Mo₂C (space group Pbcn, #60), interstitial W diffusion, lattice constants a < c < b by HSE06 on r2SCAN geometries (remark: not checked against measurements; a lower path may be missing; a hybrid on so coarse a k-mesh is unreliable in a metal) => migration barrier within the (001) plane 1.02 eV